Relaxed structures from a DFT study of Ti on Ga's site at the As core of the 90° Shockley partial in GaAs (F-43m)

They can include metastable forms and reference structures, such as a clean host or a free molecule. Learned potentials proposed many of the starting structures, and made any amorphous part.

The defect in the dipole's cell (As288Ga287Ti, charge +1), relaxed in r2SCAN:
576
Lattice="19.6274 -19.6999 0.0151 21.968 19.6999 -0.0305 0 0 16.0337" pbc="T T T"
Ga 22.727 -15.998 0.009
As 15.688 -13.528 0.009
As 22.626 -13.541 0.007
Ga 18.013 -12.706 0.01
As 10.984 -10.242 0.018
As 17.974 -10.248 0.007
Ga 20.295 -9.434 0.005
As 20.325 -6.976 0.006
As 27.201 -6.993 -0.001
Ga 22.641 -6.157 0.002
Ga 29.504 -6.207 0.019
Ga 8.595 -6.114 0.017
Ga 15.707 -6.138 0
As 36.23 -3.797 -0.01
As 8.504 -3.659 0.016
As 22.758 -3.696 0
As 29.56 -3.745 0.013
Ga 3.81 -2.866 0.014
Ga 18.19 -2.868 0
Ga 25.076 -2.877 -0.007
As 18.532 -0.424 0
Ga 1.107 0.415 0.021
As 35.461 2.822 0.001
As 21.137 2.87 -0.004
Ga 23.462 3.713 -0.005
Ga 37.777 3.717 -0.014
Ga 16.639 3.75 -0.001
As 30.617 6.091 0.022
As 16.709 6.185 0.005
As 23.575 6.165 -0.003
Ga 19 6.991 -0.002
Ga 25.899 6.984 0.002
Ga 32.978 6.977 -0.006
As 12.132 9.408 -0.013
As 19.021 9.437 0.002
As 25.942 9.441 -0.002
Ga 14.427 10.201 0.025
Ga 21.316 10.266 -0.006
Ga 28.265 10.265 0.012
As 21.279 12.72 -0.009
As 28.246 12.727 -0.005
Ga 16.687 13.46 -0.009
Ga 23.581 13.545 -0.012
As 23.473 15.999 -0.022
Ga 18.853 16.795 -0.02
As 3.448 -0.416 0.077
Ga 7.908 0.396 0.057
Ti 30.561 3.596 0.084
As 14.403 12.642 0.068
Ga 31.87 -3.024 0.218
Ga 13.888 0.617 0.268
As 32.439 -0.628 0.737
Ga 11.643 0.607 1.302
As 34.732 -0.618 1.748
Ga 12.181 -6.048 1.943
As 12.242 -3.567 1.851
As 28.777 -0.479 1.949
Ga 24.317 0.422 1.937
As 10.97 2.928 1.894
Ga 8.704 7.006 1.944
As 16.987 -16.816 2.012
Ga 19.295 -15.983 2.015
As 19.175 -13.532 2.012
As 26.047 -13.509 1.988
Ga 14.492 -12.731 2.016
Ga 21.482 -12.715 2.009
As 14.473 -10.253 2.009
As 21.442 -10.261 2.007
As 28.306 -10.261 1.988
Ga 30.614 -9.513 2.001
Ga 9.821 -9.385 2.032
Ga 16.811 -9.427 2.014
Ga 23.744 -9.437 2.006
As 30.604 -7.084 2.008
As 16.843 -6.961 2.018
As 23.768 -6.984 2.005
As 9.83 -6.896 2.015
Ga 19.181 -6.152 2.012
Ga 26.072 -6.182 2.001
As 5.025 -3.67 2.026
As 19.305 -3.692 2.016
As 26.16 -3.722 1.999
Ga 35.11 -3.041 2.011
Ga 21.641 -2.861 2.002
Ga 28.462 -2.944 2.013
Ga 14.686 -2.808 1.978
As 21.966 -0.411 1.985
Ga 17.499 0.411 2.031
Ga 39.277 0.431 1.973
As 4.239 2.87 1.999
As 17.715 2.868 2.004
As 24.625 2.871 1.987
Ga 34.202 3.604 2.003
Ga 20.015 3.7 2.004
Ga 26.986 3.68 2.014
Ga 6.494 3.751 1.959
Ga 13.211 3.817 1.968
As 27.081 6.145 1.999
As 34.115 6.093 1.998
As 13.269 6.236 2.001
As 20.124 6.154 2.003
Ga 15.572 6.982 2.01
Ga 22.429 6.99 2.003
As 15.579 9.419 2.025
As 22.468 9.447 2.001
As 29.466 9.432 2.011
Ga 17.868 10.239 2.008
Ga 24.78 10.275 2.002
As 17.831 12.687 2.008
As 24.759 12.734 1.995
Ga 20.115 13.522 1.997
Ga 27.077 13.571 2.001
As 20.005 15.976 1.985
Ga 22.285 16.816 1.981
As 21.96 19.272 1.986
Ga 32.889 -6.309 2.115
Ga 7.346 -2.792 2.063
As 15.21 -0.399 2.059
Ga 4.649 0.422 2.065
As 31.721 2.773 2.137
Ga 29.425 6.948 2.06
As 32.857 -3.874 2.24
As 7.031 -0.34 2.202
Ga 31.02 0.374 2.46
As 11.755 -0.362 3.632
Ga 11.193 -2.75 3.912
As 38.077 -0.43 3.915
Ga 27.635 0.399 3.908
Ga 35.698 0.415 3.882
Ga 9.859 3.798 3.923
As 9.846 6.23 3.941
As 20.442 -16.824 4.018
Ga 22.735 -15.996 4.021
As 15.683 -13.538 4.016
As 22.621 -13.546 4.014
Ga 18.009 -12.715 4.015
Ga 24.913 -12.725 4.007
As 10.985 -10.256 4.027
As 17.976 -10.257 4.013
As 24.867 -10.278 4.007
Ga 27.161 -9.483 3.998
Ga 13.311 -9.381 4.006
Ga 20.296 -9.441 4.011
As 20.329 -6.984 4.01
As 27.158 -7.047 4.005
As 13.326 -6.895 3.983
Ga 29.466 -6.339 4.012
Ga 22.641 -6.157 4.007
Ga 15.684 -6.106 4.021
Ga 8.674 -5.999 4.027
As 29.458 -3.92 4.002
As 36.237 -3.77 4.035
As 22.758 -3.701 4.003
As 15.779 -3.641 4.029
As 8.7 -3.494 4.03
Ga 3.784 -2.878 4.018
Ga 25.07 -2.881 4
Ga 18.161 -2.849 4.018
As 3.444 -0.423 4.017
As 25.34 -0.426 3.975
Ga 1.129 0.421 3.995
Ga 14.054 0.395 4.046
Ga 20.869 0.42 4.024
As 28.139 2.825 4.028
As 14.284 2.869 3.956
As 21.152 2.872 4.002
As 35.422 2.86 3.999
As 7.575 2.995 3.988
Ga 16.578 3.683 4.001
Ga 23.479 3.707 4.001
Ga 37.765 3.706 3.978
As 16.679 6.138 4.011
As 23.592 6.167 4
Ga 12.136 7.013 4.002
Ga 18.976 6.961 4.006
Ga 25.919 6.994 4.007
Ga 32.946 6.955 4.013
As 12.128 9.441 4.009
As 19.008 9.413 4.007
As 25.967 9.461 4
Ga 14.436 10.191 4.038
Ga 21.304 10.251 4.005
Ga 28.297 10.3 4.013
As 21.27 12.706 4
As 28.308 12.783 3.997
Ga 16.687 13.478 4.02
Ga 23.57 13.533 3.997
As 23.455 15.987 3.987
Ga 18.852 16.817 3.981
As 18.522 -0.406 4.075
As 30.602 6.097 4.076
As 14.421 12.622 4.08
Ga 31.669 -3.051 4.24
Ga 30.553 3.611 4.161
Ga 8.071 0.606 4.288
As 31.149 -0.641 4.776
Ga 10.309 0.597 5.327
As 28.845 -0.623 5.766
As 34.776 -0.479 5.928
Ga 39.252 0.42 5.929
As 10.941 2.92 5.905
As 16.961 -16.824 6.016
Ga 19.276 -15.995 6.02
As 19.165 -13.541 6.022
As 26.045 -13.507 6.025
Ga 14.515 -12.695 6.019
Ga 21.474 -12.724 6.02
As 21.434 -10.268 6.018
As 28.309 -10.263 6.002
As 14.489 -10.23 6.006
Ga 30.609 -9.488 6.03
Ga 9.819 -9.386 6.03
Ga 16.822 -9.42 6.015
Ga 23.735 -9.447 6.01
As 30.602 -7.056 6.039
As 16.857 -6.962 6.01
As 23.755 -6.996 6.013
As 9.829 -6.898 6.028
Ga 19.19 -6.152 6.013
Ga 26.059 -6.208 6.011
Ga 12.177 -6.048 6.007
As 26.125 -3.76 6.012
As 5 -3.701 6.013
As 19.317 -3.697 6.009
As 12.23 -3.563 6.005
Ga 28.422 -3.03 5.988
Ga 21.651 -2.866 6.01
Ga 35.078 -2.946 6.019
Ga 7.307 -2.812 6.013
As 21.985 -0.418 6.018
Ga 24.3 0.437 6
As 4.235 2.875 6.013
As 17.694 2.865 6.011
As 24.616 2.882 6.009
Ga 13.231 3.711 5.969
Ga 20.009 3.688 6.004
Ga 26.967 3.703 6.007
Ga 34.239 3.7 6.037
Ga 6.501 3.753 6.018
As 20.12 6.147 6.008
As 13.256 6.16 5.99
As 27.074 6.162 6.014
As 34.159 6.159 6.012
Ga 8.71 6.997 5.962
Ga 15.552 6.957 6.017
Ga 22.428 6.979 6.004
As 15.572 9.4 6.039
As 22.466 9.435 6.006
As 29.458 9.452 6.022
Ga 17.865 10.219 6.012
Ga 24.779 10.261 6.005
As 17.838 12.665 6.011
As 24.75 12.717 5.998
Ga 20.114 13.528 6.002
Ga 27.066 13.546 5.995
As 20.005 15.987 5.99
Ga 22.288 16.825 5.99
As 21.975 19.285 5.965
Ga 32.896 -6.293 6.093
Ga 14.641 -2.78 6.056
As 6.751 -0.403 6.094
Ga 4.471 0.412 6.055
Ga 17.323 0.419 6.071
Ga 29.415 6.977 6.052
As 32.865 -3.855 6.175
As 14.931 -0.331 6.197
As 31.911 2.828 6.162
Ga 32.553 0.444 6.463
As 10.199 -0.388 7.636
Ga 10.816 -2.774 7.912
As 25.503 -0.423 7.939
Ga 27.892 0.417 7.901
Ga 35.931 0.392 7.882
Ga 9.874 3.768 7.925
As 20.433 -16.827 8.025
Ga 22.726 -15.998 8.026
As 15.684 -13.528 8.026
As 22.626 -13.541 8.023
Ga 18.008 -12.707 8.027
Ga 24.909 -12.682 8.016
As 10.983 -10.246 8.037
As 17.973 -10.248 8.024
As 24.88 -10.238 8.016
Ga 13.318 -9.41 8.014
Ga 20.294 -9.434 8.022
Ga 27.183 -9.442 8.005
As 20.326 -6.975 8.023
As 27.201 -6.993 8.016
As 13.357 -6.94 7.99
Ga 22.643 -6.155 8.019
Ga 29.503 -6.205 8.036
Ga 8.596 -6.112 8.033
Ga 15.706 -6.137 8.017
As 36.227 -3.795 8.005
As 8.504 -3.658 8.033
As 15.832 -3.682 8.011
As 22.763 -3.694 8.018
As 29.56 -3.745 8.03
Ga 3.811 -2.867 8.03
Ga 18.191 -2.868 8.017
Ga 25.081 -2.867 8.011
As 18.532 -0.424 8.017
As 38.225 -0.436 7.965
Ga 1.107 0.414 8.038
Ga 20.85 0.422 8
As 35.444 2.829 8.019
As 7.63 2.876 7.998
As 21.138 2.871 8.012
As 28.18 2.857 7.985
As 14.359 2.999 8.006
Ga 23.465 3.711 8.009
Ga 37.76 3.716 8.003
Ga 16.639 3.75 8.015
As 30.602 6.111 8.047
As 9.841 6.202 7.961
As 16.709 6.185 8.021
As 23.578 6.164 8.013
Ga 12.138 6.976 7.992
Ga 19.001 6.991 8.014
Ga 25.904 6.982 8.017
Ga 32.94 6.968 8.015
As 12.132 9.409 8.004
As 19.021 9.437 8.019
As 25.945 9.44 8.014
Ga 14.427 10.203 8.042
Ga 21.316 10.266 8.01
Ga 28.268 10.266 8.025
As 21.279 12.72 8.007
As 28.247 12.728 8.009
Ga 16.686 13.462 8.008
Ga 23.581 13.545 8.004
As 23.473 15.999 7.995
Ga 18.848 16.798 7.996
As 3.447 -0.417 8.094
Ga 7.909 0.396 8.074
Ga 30.574 3.629 8.108
As 14.402 12.644 8.085
Ga 31.868 -3.017 8.235
Ga 13.888 0.617 8.284
As 32.426 -0.625 8.744
Ga 11.643 0.607 9.319
As 34.722 -0.616 9.757
As 12.242 -3.566 9.868
Ga 24.32 0.425 9.947
As 10.97 2.928 9.911
As 16.986 -16.816 10.024
Ga 19.294 -15.984 10.031
As 19.174 -13.533 10.028
As 26.047 -13.509 10.004
Ga 14.479 -12.737 10.03
Ga 21.482 -12.715 10.026
As 14.47 -10.258 10.024
As 21.442 -10.261 10.023
As 28.306 -10.261 10.005
Ga 30.614 -9.512 10.018
Ga 9.818 -9.381 10.043
Ga 16.807 -9.43 10.03
Ga 23.744 -9.436 10.023
As 30.604 -7.082 10.025
As 16.842 -6.963 10.035
As 23.77 -6.983 10.022
As 9.83 -6.893 10.032
Ga 19.18 -6.152 10.028
Ga 26.074 -6.178 10.018
Ga 12.181 -6.046 9.959
As 5.025 -3.67 10.043
As 19.306 -3.692 10.033
As 26.165 -3.72 10.015
Ga 35.105 -3.037 10.024
Ga 21.641 -2.86 10.018
Ga 28.467 -2.936 10.03
Ga 14.685 -2.808 9.995
As 28.788 -0.476 9.967
As 21.969 -0.411 10
Ga 17.499 0.411 10.047
Ga 39.274 0.431 9.986
As 4.239 2.87 10.015
As 17.714 2.868 10.02
As 24.63 2.873 10.001
Ga 34.156 3.584 10.021
Ga 20.014 3.7 10.017
Ga 26.996 3.677 10.008
Ga 6.494 3.751 9.976
Ga 13.212 3.817 9.985
As 27.084 6.144 10.015
As 34.104 6.081 10.008
As 13.269 6.236 10.017
As 20.125 6.154 10.019
Ga 8.705 7.007 9.961
Ga 15.572 6.983 10.026
Ga 22.429 6.99 10.017
Ga 29.427 6.957 10.049
As 15.579 9.419 10.042
As 22.469 9.447 10.017
As 29.462 9.439 10.028
Ga 17.868 10.239 10.024
Ga 24.782 10.275 10.016
As 17.83 12.687 10.024
As 24.759 12.734 10.012
Ga 20.114 13.523 10.012
Ga 27.078 13.57 10.017
As 20.004 15.976 10
Ga 22.284 16.816 9.997
As 21.958 19.272 10.002
Ga 32.888 -6.305 10.132
Ga 7.346 -2.792 10.08
As 15.21 -0.399 10.076
Ga 4.649 0.422 10.081
As 7.032 -0.34 10.219
As 31.705 2.776 10.161
As 32.853 -3.871 10.258
Ga 31.029 0.4 10.473
As 11.756 -0.362 11.649
Ga 11.193 -2.75 11.929
As 38.078 -0.431 11.931
Ga 27.636 0.401 11.916
Ga 35.697 0.409 11.892
Ga 9.859 3.798 11.94
As 20.443 -16.824 12.033
Ga 22.736 -15.996 12.037
As 15.683 -13.54 12.028
As 22.622 -13.545 12.03
Ga 18.009 -12.715 12.03
Ga 24.914 -12.724 12.023
As 10.984 -10.256 12.04
As 17.975 -10.258 12.029
As 24.868 -10.277 12.024
Ga 27.163 -9.481 12.014
Ga 13.31 -9.381 12.019
Ga 20.295 -9.441 12.027
As 20.329 -6.984 12.026
As 27.16 -7.045 12.022
As 13.326 -6.895 11.998
Ga 29.469 -6.334 12.029
Ga 22.641 -6.157 12.023
Ga 15.684 -6.107 12.036
Ga 8.674 -5.998 12.042
As 29.463 -3.914 12.019
As 36.236 -3.768 12.048
As 22.758 -3.7 12.019
As 15.779 -3.642 12.046
As 8.7 -3.493 12.047
Ga 3.784 -2.878 12.035
Ga 25.07 -2.881 12.014
Ga 18.16 -2.849 12.033
As 3.444 -0.424 12.033
As 25.34 -0.425 11.988
Ga 1.129 0.42 12.01
Ga 20.867 0.42 12.037
As 28.135 2.828 12.037
As 14.285 2.868 11.973
As 21.147 2.871 12.018
As 35.431 2.854 11.995
As 7.574 2.995 12.005
Ga 16.578 3.683 12.018
Ga 23.472 3.708 12.002
Ga 37.772 3.705 11.992
As 16.679 6.138 12.028
As 9.847 6.23 11.958
As 23.59 6.167 12.016
Ga 12.136 7.013 12.019
Ga 18.976 6.961 12.022
Ga 25.916 6.994 12.011
Ga 32.946 6.956 12.016
As 12.128 9.441 12.026
As 19.009 9.413 12.023
As 25.966 9.461 12.017
Ga 21.304 10.251 12.021
Ga 28.294 10.305 12.022
As 21.27 12.706 12.016
As 28.306 12.787 12.017
Ga 16.687 13.479 12.036
Ga 23.57 13.533 12.013
As 23.455 15.986 12.003
Ga 18.852 16.816 11.997
As 18.521 -0.406 12.091
Ga 14.054 0.395 12.063
Ga 30.54 3.639 12.133
As 30.596 6.115 12.083
Ga 14.436 10.191 12.054
As 14.421 12.622 12.095
Ga 31.672 -3.04 12.263
Ga 8.071 0.606 12.305
As 31.15 -0.626 12.799
Ga 10.309 0.597 13.343
As 28.839 -0.622 13.78
As 34.787 -0.481 13.947
Ga 39.255 0.418 13.944
As 10.941 2.92 13.922
As 16.966 -16.825 14.03
Ga 19.281 -15.995 14.036
As 19.166 -13.541 14.037
As 26.045 -13.506 14.041
Ga 14.525 -12.696 14.033
Ga 21.476 -12.724 14.036
As 21.434 -10.268 14.034
As 28.309 -10.263 14.018
As 14.489 -10.231 14.02
Ga 30.609 -9.488 14.046
Ga 9.82 -9.387 14.041
Ga 16.824 -9.421 14.031
Ga 23.736 -9.447 14.026
As 16.856 -6.963 14.026
As 23.755 -6.996 14.029
As 9.828 -6.899 14.045
Ga 19.19 -6.153 14.029
Ga 26.059 -6.209 14.027
Ga 12.177 -6.049 14.022
As 26.124 -3.76 14.027
As 5 -3.7 14.031
As 19.315 -3.698 14.025
As 12.229 -3.564 14.021
Ga 28.421 -3.031 14.004
Ga 35.081 -2.953 14.037
Ga 21.649 -2.868 14.025
Ga 7.306 -2.811 14.03
As 21.98 -0.419 14.033
Ga 24.294 0.433 14.008
As 4.235 2.875 14.029
As 17.693 2.865 14.028
As 24.595 2.881 14.021
Ga 13.231 3.71 13.986
Ga 20.008 3.688 14.021
Ga 26.934 3.704 13.99
Ga 34.296 3.696 14.039
Ga 6.5 3.753 14.035
As 20.119 6.147 14.025
As 13.256 6.16 14.007
As 27.065 6.162 14.031
As 34.163 6.154 14.018
Ga 8.71 6.998 13.979
Ga 15.552 6.956 14.033
Ga 22.427 6.979 14.02
Ga 29.4 6.989 14.043
As 22.465 9.436 14.023
As 29.455 9.459 14.042
Ga 17.866 10.219 14.028
Ga 24.777 10.261 14.021
As 17.838 12.665 14.027
As 24.749 12.718 14.016
Ga 20.115 13.527 14.018
Ga 27.064 13.548 14.014
As 20.006 15.986 14.005
Ga 22.288 16.825 14.006
As 21.977 19.285 13.981
As 30.603 -7.056 14.056
Ga 32.897 -6.295 14.11
Ga 14.641 -2.78 14.072
As 6.75 -0.403 14.111
Ga 4.471 0.412 14.071
Ga 17.323 0.419 14.087
As 15.573 9.399 14.055
As 32.867 -3.857 14.192
As 14.931 -0.331 14.214
As 31.93 2.841 14.177
Ga 32.565 0.424 14.492
As 10.199 -0.389 15.653
Ga 10.816 -2.775 15.929
Ga 27.868 0.383 15.912
Ga 35.942 0.382 15.905
Ga 9.873 3.768 15.941
As 20.434 -16.826 16.043
Ga 24.909 -12.682 16.033
As 24.88 -10.238 16.033
Ga 13.326 -9.411 16.03
Ga 27.184 -9.442 16.022
As 13.356 -6.94 16.006
As 15.831 -3.683 16.028
As 25.483 -0.43 15.955
As 38.235 -0.439 15.983
Ga 20.85 0.421 16.017
As 28.153 2.84 15.986
As 7.63 2.876 16.015
As 14.359 2.999 16.023
As 9.841 6.202 15.978
Ga 12.138 6.976 16.009
